{"formula": "eta-W3Fe3C", "xc": "DFT-r2SCAN", "magnetic moment per atom [Bohr magnetons per atom]": 1.09}
{"formula": "V5C2", "sg": "No. 2", "xc": "DFT-r2SCAN", "bulk elastic modulus [GPa]": 233}
{"formula": "Nb3GeN", "sg": "No. 63", "xc": "DFT-r2SCAN", "E_form of the lowest-energy stoichiometric antisite pair [eV]": 4.76}
{"formula": "baddeleyite (zirconium oxide)", "case": "Ta substitutional on Zr", "xc": "the study of a defect (r²SCAN, against HSE06's band edges, with one trapped carrier's self-interaction removed)", "defect formation energy at mid-gap under the most favorable growth conditions [eV]": -1.17}
{"formula": "Hf2CuAl3", "sg": "No. 166", "case": "(0001) surface", "xc": "DFT-r2SCAN", "surface energy [J/m^2]": 2.04}
{"formula": "Sc2S", "sg": "P-3m1", "xc": "r²SCAN+rVV10", "calculated density [g/cc]": 3.29, "cohesive energy of the solid [eV per atom]": 5.26, "Fermi-level density of states [per eV per atom]": 0.556}
{"formula": "Ni7Pt3", "sg": "No. 25", "case": "double counting: fixed, kelvin: 600", "xc": "r²SCAN+DMFT at 600 K with a fixed double counting", "magnetic-ion contribution to the states at the poorer edge of the DMFT gap (0 if there is no gap or a wide band sets it) [%]": 0.00}
{"formula": "ScGa7Al24N32", "sg": "Cm", "case": "(100) surface", "xc": "DFT-r2SCAN", "surface energy [J/m^2]": 2.12}
{"formula": "Bi3OTe3", "sg": "No. 176", "case": "(10-12) surface", "xc": "r²SCAN+rVV10", "work function φ [eV]": 4.17}
{"formula": "sodium indium double tungstate (NaInW2O8)", "sg": "No. 13", "xc": "r²SCAN+rVV10", "remark": "or more", "m*e along the heaviest axis [m0]": 50}
{"formula": "Zn4O(AsO4)2", "sg": "No. 14", "xc": "r²SCAN+U, scaled to measurement", "photoluminescence (PL) emission energy of divalent manganese from r2SCAN with a Hubbard U correction [eV]": 1.70}
{"formula": "Ba8CaZn7As8F8", "sg": "No. 119", "xc": "r²SCANh", "volume [Å³ per atom]": 22.1}
{"formula": "Hf2Mo2C3", "sg": "No. 12", "case": "(31-1) surface", "xc": "RPBE", "E_ads(O) from RPBE [eV]": -1.55}
{"formula": "LaMnCuP2", "sg": "No. 119", "xc": "DFT-r2SCAN", "formation energy [eV per atom]": -0.97}
{"formula": "ScPdPt6", "sg": "P4/mmm", "case": "(001) surface", "xc": "DFT-r2SCAN", "surface energy [J/m^2]": 1.83}
{"formula": "Sc2Fe3Ru", "sg": "No. 194", "xc": "DFT-r2SCAN", "E_form of the lowest-energy stoichiometric antisite pair [eV]": 0.07}
{"formula": "TeSe", "sg": "P1", "case": "interstitial Na", "xc": "r²SCAN+rVV10, against HSE06's band edges", "EC − ED [eV]": 0.13, "acceptor level position above Ev [eV]": 0.88, "deepest defect transition level, from the nearer of the VBM and CBM [eV]": 0.13}
{"formula": "ZrNi4As2", "sg": "P42/mnm", "case": "(211) surface", "xc": "DFT-r2SCAN", "DFT-r2SCAN CO adsorption energy [eV]": -2.201}
{"formula": "Lu2Sn2O7", "sg": "Fd-3m", "xc": "r²SCAN+rVV10", "G [GPa]": 106, "Young's modulus [GPa]": 271}
{"formula": "Ag2HgSnSe4", "sg": "Pmn21", "case": "carriers: electrons", "xc": "DFT-HSE06", "smallest principal electron effective mass (HSE06) [m0]": 0.07, "HSE06 electron effective mass along the heaviest direction [m0]": 0.08, "assured electron DOS mass mde calculated with the HSE06 hybrid functional [m0]": 0.07, "HSE06 Fermi surface complexity factor for electrons": 0.8, "assured Fermi surface complexity factor for electrons from HSE06": 0.8, "minimum vertical separation between the two lowest conduction bands near the CBM (HSE06) [eV]": 1.16}
{"formula": "Ag2CuSnS4", "sg": "I-42m", "case": "(001) surface", "xc": "r²SCAN+rVV10", "work function φ [eV]": 5.52}
{"formula": "NaCuZrSe3", "sg": "No. 63", "xc": "DFT-r2SCAN", "magnetic moment per atom [Bohr magnetons per atom]": 0.00}
{"formula": "Sr4Ga3Ge", "sg": "No. 25", "case": "(001) surface", "xc": "r²SCAN+rVV10", "surface energy [J/m^2]": 0.48}
{"formula": "half-Heusler ZrIrAs", "case": "(111) surface", "xc": "DFT-r2SCAN", "remark": "may be polar", "surface energy [J/m^2]": 1.79}
{"formula": "copper (Cu)", "case": "(331) surface", "observed": "Cu (Fm-3m): mean surface energy = 1.65 J/m² (solid-vapour)", "xc": "DFT-r2SCAN", "surface energy [J/m^2]": 1.80}
{"formula": "α-PbO2-type zinc difluoride", "xc": "r²SCAN+U, scaled to measurement", "photoluminescence (PL) emission energy of divalent manganese from r2SCAN with a Hubbard U correction [eV]": 2.11}
{"formula": "Pb4Sn11WTe16", "sg": "No. 139", "case": "(111) surface", "xc": "r²SCAN+rVV10", "surface energy [J/m^2]": 0.38}
{"formula": "Ti2TaC3", "sg": "No. 71", "case": "(010) surface", "xc": "DFT-r2SCAN", "surface energy [J/m^2]": 1.69}
{"formula": "LuGaO3", "sg": "P63cm", "case": "(11-20) surface", "xc": "DFT-r2SCAN", "H2O adsorption energy at a metal or metalloid cation site [eV]": -1.18, "NH3 adsorption energy at a metal or metalloid cation site [eV]": -1.06, "ΔΔE_ads(H2O − NH3) at a metal/metalloid ion site [eV]": -0.12}
{"formula": "ThMn2Si2", "sg": "No. 139", "xc": "DFT-r2SCAN", "bulk elastic modulus [GPa]": 106}
{"formula": "LuZrCo4B4", "sg": "No. 123", "xc": "DFT-r2SCAN", "calculated density [g/cc]": 8.51, "E_hull (compound itself excluded from the hull) [meV atom⁻¹]": 22, "cohesive energy of the solid [eV per atom]": 5.94, "Fermi-level density of states [per eV per atom]": 0.46}
{"formula": "Tl24PbMg3Cl32", "sg": "No. 221", "xc": "HSEsol", "volume [Å³ per atom]": 33.2}